ordered InSe0.75S0.25 (No. 6) / PBE0 (remark: doubtful: it includes the strain energy of another functional's geometry) / energy of mixing from InS and InSe in the Pnnm structure: 3.595 meV/atom